[HSE06 hybrid DFT] Al2SiO5 layer on the (0001) surface of GaN, added Ge atom (bonded to 3 N at 1.90 to 1.92 Å; 0.9 Å into the GaN from the interface at the Ga face (0001) of GaN) at a Ga dangling bond (backed by three N) with Ge in place of the Ga (charge +1; spin moment 1 μB; 0.9 Å into the GaN from the interface at the Ga face (0001) of GaN) in a stack (remark: one small model of the interface): Ge IAO charge (ground state) = 0.99 e
[HSE06 hybrid DFT] coherent Si0.5Ge0.5/Si(001) heterostructure with Si0.5Ge0.5 strained to the substrate, Ge atom (bonded to 3 Si at 2.41 to 2.65 Å and 1 Ge at 2.45 Å; 2.1 Å from the defect's centre; 0.9 Å into the Si0.5Ge0.5 from the interface) at a Ge vacancy (charge -2; 2.1 Å into the Si0.5Ge0.5 from the interface) in a stack (remark: one small model of the interface): Ge IAO charge (ground state) = -0.15 e